DFT results

We ran DFT (PBEsol) on orthorhombic MnCoSi [Pnma] (+2% uniaxial strain along [010]) and found that its electronic density of states near the Fermi level (within about 0.4 eV) is 0.713 states/eV per atom, its spin polarization near EF is -21.84 %, its maximum local spin moment is 2.768 μB, its ΔE vs. the undeformed cell is 2.577 meV atom⁻¹ and its uniaxial stress (tension positive) is 3.929 GPa. Experiment gives unstrained MnCoSi (TiNiSi type, Pnma) an ordered moment of 3 μB (for Mn, approximate). When TaFe4Cd [F-43m] is calculated with SOGGA11, the electronic density of states near the Fermi level (within about 0.2 eV) is 0.801 states/eV per atom, the spin polarization near EF is 9.14 % and the maximum local spin moment is 1.682 μB.